We ran r²SCAN on Sc3NbO (space group Pm-3m) and found that its g(E_F) is 0.88 per eV per atom.
We ran HSE06 on Ta2Te4V (space group No. 12) and found that its calculated band gap is 0.00 eV.